DFT results

When SeTeY2 [R-3m] (compare: structure) is calculated with BEEF-vdW against the same structure relaxed again, the BEEF-vdW energy difference, this structure minus the lower one in its trial report is 40 meV atom⁻¹.